First-principles data

* PtNi$_3$Si$_4$ in Pmc2$_1$, +3% equibiaxial strain in (001): DFT-PBE unit-cell parameter a 3.512 Å, lattice parameter b 11.88 Å, lattice constant c 5.143 Å, ρ$_{calc}$ 7.486 g/cm³, average nearest-neighbour interatomic distance 2.337 Å, d$_{min}$(Pt–first shell) 2.396 Å
* MgAg2 in Immm: DFT-r2SCAN electronic density of states near the Fermi level (within about 0.4 eV) 0.287 states/eV per atom
* ordered Al$_{0.5}$Ga$_{0.5}$P in P$\bar{4}$m2: PET-MAD-S 1.6 (machine-learned potential) volume 20.4 Å³/atom
* strontium aluminum niobate in P4/mmm, uniaxially strained by +1.5% along [100]: DFT-r2SCAN (remark: doubtful) hole effective mass (harmonic mean over directions) 1.274 m_0
* BaPbSn$_2$O$_6$ in Amm2: MACE-MPA-0+D3(BJ) (machine-learned potential) (remark: without LO-TO splitting) highest-frequency Γ mode without LO–TO splitting 663 cm-1
* TaW$_6$ in Fmmm: GFN1-xTB (tight binding) volume 17.0 Å³/atom
* CdHgSSe in P3m1, +1.5% uniaxial strain along [11-20], other dimensions held: DFT (LDA) strain energy E$_s$ 1.644 meV per atom, uniaxial stress σ (positive in tension) 1.332 GPa
* intermetallic Ru2PtAgAl in I4mm, No. 107, uniaxial [110] strain of +3%: MACE-MPA-0 (machine-learned potential) volume 14.9 Å³/atom
* NbSeTe in P6$_3$mc: DFT-r2SCAN (remark: doubtful: it includes the strain energy of another functional's geometry) formation energy -0.73 eV/atom
* Cd2Hg2SeSTe2 in Pmm2, -1.5% biaxial strain in the (010) plane: PET-MAD-S 1.6 (machine-learned potential) volume 30.8 Å³/atom
* cobalt aluminide in P2$_1$3, +4.5% equibiaxial strain in (111): DFT-PBEsol electronic density of states near the Fermi level (within about 0.2 eV) 0.936 states/eV per atom, average in-plane normal stress (+ tensile, − compressive) 11.38 GPa
* HfZrSe4 in Cmmm: PET-MAD-S 1.6 (machine-learned potential) volume 26.1 Å³/atom
* GeSiO4 in Cmmm, +1% biaxial strain in the (100) plane: GW (G0W0@PBEsol) calculated band-gap energy 4.74 eV
* Zn3Al2Ge3N8 in Cmm2, at 5 GPa: DFT-PBEsol unit-cell parameter a 6.325 Å, lattice parameter b 6.331 Å, lattice constant c 8.783 Å, ρ$_{calc}$ 5.478 g/cm³, average nearest-neighbour interatomic distance 1.843 Å, d$_{min}$(N–first shell) 1.779 Å
* K$_3$NbO$_8$ in I$\bar{4}$2m: PBE0@PBE calculated lowest direct band-gap energy E$_{dir}$ 6.012 eV
* MnPtNi6 in Fm-3m, +1.5% uniaxial strain along [001], other dimensions held: DFT-PBEsol average nearest-neighbour interatomic distance 2.519 Å, d$_{min}$(Ni–first shell) 2.519 Å, longest Ni–X distance (X = first-shell neighbor) 2.538 Å
* GdIn in Pm$\bar{3}$m, cell parameters taken from CaIn: PBEsol+SOC (remark: doubtful) electronic density of states near the Fermi level (within about 0.2 eV) 1.355 states/eV per atom
* Ti3Rh5 in Pbam, +1.12% shear strain between [100] and [001]: DFT-PBE calculated band-gap energy 0.00 eV
* Sc$_2$Ge$_2$Te$_5$ in P$\bar{3}$m1, P$\bar{3}$m1 chemical order, 29% hetero-pairs: DFT (LDA) calculated band-gap energy 0.64 eV
* InGaAlP3 in P3m1, P3m1 order with 17% unlike pairs: MACE-MPA-0 (machine-learned potential) formation energy -0.40 eV/atom
* PtCu$_2$Al in C2/m, uniaxially strained by +2% along [100]: DFT-PBE unit-cell parameter a 9.376 Å, lattice parameter b 2.808 Å, lattice constant c 4.348 Å, ρ$_{calc}$ 10.63 g/cm³, average nearest-neighbour interatomic distance 2.586 Å, d$_{min}$(Al–first shell) 2.588 Å
* PtSSe in C2/m, -2.4% equibiaxial strain in (001): PBE+D3(BJ) longest Se–X distance (X = first-shell neighbor) 2.518 Å, strain perpendicular to the (001) plane 0.246 %
* W$_3$VO$_8$ in C2/m: DFT-PBEsol W-site bond length averaged over the 6 nearest neighbours 1.998 Å
* Ti2Ru3Al3 in P-4m2, -1.6% biaxial strain in the (100) plane: DFT-PBE volume 14.5 Å³/atom